We ran HSE on InAlAsSb (space group No. 25) (at 0.5 GPa) and found that its theoretical E<sub>g</sub> is 0.85 eV.

We ran HSE on Rb<sub>2</sub>NaInICl<sub>3</sub> (space group No. 6) and found that its heat of formation is -1.60 eV per atom.

We ran r²SCAN on Al<sub>3</sub>PAs<sub>2</sub> (space group No. 44) and found that its ε(0) is 10.0.

We ran r²SCAN on HgZn<sub>3</sub>STe<sub>3</sub> (space group No. 156) (under biaxial strain of +0.8% in the (10-10) plane) and found that its softest optical mode frequency at q = 0 (negative if unstable) is 22.60 cm-1.